{"formula": "orthorhombic Hf0.5Zr0.5O2(100) film on an amorphous SiO2 substrate", "case": "added Al atom (bonded to 5 O at 1.72 to 1.95 Å; 0.2 Å into the amorphous SiO2 from the interface) at an O vacancy with 2 Al in place of Zr and Hf beside it (charge -2; 0.8 Å into the orthorhombic Hf0.5Zr0.5O2 from the interface) in a stack", "xc": "r2SCAN ΔSCF on HSE06 geometries", "remark": "atoms' shifts narrowly missed their lab check; one small model of the interface; the alloy is an ordered stand-in; includes a wider rearrangement of the stack; atoms move off their sites", "core-level Al 2p binding energy (from the valence band maximum of orthorhombic Hf0.5Zr0.5O2, calibrated to one measured line) [eV]": 71.89}
{"formula": "amorphous Al2O3 sandwiched between TiN(001) electrodes with 5.2 additional O atoms/nm²", "case": "Al atom (bonded to 4 O at 1.70 to 1.79 Å; bonded to the added O; 2.8 Å into the amorphous Al2O3 from the electrode's outer plane) at interstitial O (1.7 Å into the amorphous Al2O3 from the electrode's outer plane) in a stack", "xc": "PBEsol ΔSCF on r2SCAN geometries", "remark": "atoms' shifts narrowly missed their lab check; one small model of the interface; the stack has a lower, rebuilt form; includes a wider rearrangement of the stack; atoms move off their sites; the oxide's binding energies are probably too high", "Al 2p core-electron binding energy (CEBE) from the Fermi level, with one-line calibration to experiment [eV]": 73.42}